First-principles data

NiV2Se4, (010) film, about 8 Å thick by HSE06 hybrid DFT => work function Φ 5.09 eV
ZnPt2IrSc4 (space group #166), point defect Sc(Pt)[0], 32-atom cell by vdW-DF3-opt2 => density of states within about 0.4 eV of the Fermi energy 0.718 states/eV per atom
Zn2HgCdSe4 (space group #6), point defect V(Zn)[0] (site 2 of 2), 32-atom cell, from the pure elements by SevenNet-0+D3(BJ) (machine-learned potential) => formation energy 2.09 eV
zinc-blende aluminium phosphide (space group #216), point defect B(Al), 1 in 27 by r2SCAN meta-GGA => lattice parameter a 5.447 Å, average of the 4 shortest interatomic distances from the doping site 2.091 Å, relative variation of the volume per atom -1.776 %
Cs3RbK2Sb2 (space group P3m1) by DFT-LDA => computed bandgap 0.22 eV
MgHfNiCu (space group F-43m), Co substituting for Cu, 1 in 8 by r2SCAN meta-GGA => density of states within about 0.4 eV of the Fermi energy 0.595 states/eV per atom
ordered GaTe0.25Se0.75 (space group #11), point defect Se(Ga)[0] (site 1 of 4), 32-atom cell by vdW-DF2 => cell spin magnetic moment 0.997 μ_B, maximum site-projected spin moment 0.308 μ_B
ScYSe2(10-10) (space group #164), 9.9 Å film by HISS (remark: doubtful: it includes the strain energy of another functional's geometry) => surface energy per unit area 0.79 J/m²
NbAgRb2S4, (010)-cut slab, about 14 Å thick, with O for the outermost S by HSE06 hybrid DFT => electron affinity χ 1.95 eV
Sn2Mg2Sr(100) (space group #129), 7.1 Å film by HSE06 hybrid DFT => IP 3.20 eV
sphalerite zinc telluride, point defect Mo(Zn), 1 in 16 by DFT-LDA (remark: doubtful: it includes the strain energy of another functional's geometry) => substitutional energy 3.81 eV
TaNb2Mo5 (space group I4/mmm), Zr substituting for Nb, 1 in 8 by MGGAC => density of states within about 0.4 eV of the Fermi energy 0.605 states/eV per atom
4Hb-tantalum diselenide (space group #194), point defect Au(Ta) (site 1 of 2), 6.25% Au by rVV10 (remark: doubtful: the cells may differ in a second way, such as a distortion that only some of them made, so their differences needn't come from the stated change) => density of states within about 0.4 eV of the Fermi energy 0.577 states/eV per atom
alpha-Ga2O3 (space group R-3c), Ir substituting for Ga, 1 in 16 by LAK => computed largest gap near E_F 1.916 eV, computed gap between the highest occupied and lowest unoccupied levels 1.870 eV [experiment: undoped Ga2O3 (α, corundum, R-3c): band gap 5.1 eV]
FeW2B2 (space group #127), point defect Al(B), 1 in 12 by PBEsol+DMFT => maximum dynamically screened moment of a d shell in the paramagnetic state 1.562 μ_B, instantaneous d-shell moment (maximum over sites) 2.157 μ_B
SnTi2N(11-20) (space group #194), 4.7 Å film by r2SCAN+SOC (remark: doubtful: it includes the strain energy of another functional's geometry) => surface energy per unit area 1.63 J/m²
Nb2TiC2 (space group #15), point defect Si(C), 1 in 12 by HSE06 hybrid DFT => density of states within about 0.4 eV of the Fermi energy 0.431 states/eV per atom
ordered In0.25Al0.75P (space group #6), point defect Zn(Al) (site 2 of 3), 1 in 12 by PET-OMat-S (machine-learned potential) => substitutional energy 1.05 eV
Mn3NaO6(010) (space group #12), 8.4 Å film by HSE06 hybrid DFT => total magnetic moment per atom 1.00 Bohr magnetons per atom
Y5HfN6 (space group C2/m), (010) surface, 10.1 Å film by DFT (PBEsol) => surface energy per unit area 2.20 J/m²
SnHfS2Se2 (space group #156), point defect Pb(Sn) (next to 6 Se), 1 in 8 by DD-RSH-CAM => computed gap between the highest occupied and lowest unoccupied levels 0.696 eV
PdRhAs, (100)-cut slab, about 8 Å thick (on the ordered crystal's own axes), with Ir for the outermost Rh by DFT (PBEsol) => mean NN distance 2.410 Å, thickness between the outermost atoms 6.086 Å, distance from a substituent to the closest unsubstituted atom of the slab 2.395 Å
MoV10(001) (space group #12), 11.2 Å film by r2SCAN meta-GGA => surface energy per unit area 3.09 J/m²
Au3PtSc4 (space group #47), point defect V(Pt)[0], 32-atom cell by HSE06 hybrid DFT => density of states within about 0.4 eV of the Fermi energy 0.483 states/eV per atom